Computed values

Rb₂Cd₂PoO₆ in C2/m; r²SCAN; mean Bader charge on rubidium atoms 0.86 e; mean Bader charge on cadmium atoms 1.28 e; mean Bader charge on polonium atoms 2.90 e; mean Bader charge on oxygen atoms -1.20 e
PrMn₂Ge₂ in I4/mmm; r²SCAN; mean Bader charge on praseodymium atoms 1.52 e; mean Bader charge on manganese atoms 0.43 e; mean Bader charge on germanium atoms -1.19 e